First-principles data

NaK2P (space group No. 186)
functional: HSE06@PBE
calculated band-gap energy: 0.9 eV

(001)-oriented ZrSc2N3 surface (space group No. 71), 19.1 Å thick film
functional: hybrid DFT (HSE06)
calculated band-gap energy: 0.0 eV